H2S adsorbate on the clean (110) surface of copper, coverage 0.93 per nm², intact / rev-vdW-DF2 / closest bonding distance of adsorbate S to surface Cu 2.32 angstrom